vdW-DF2 predicts that Zr(NEtMe)4 adsorbed on bare Co(0001) (adsorbed without dissociation, 0.68/nm²) has a shortest bond from adsorbate N to surface Co of 2.17 Å.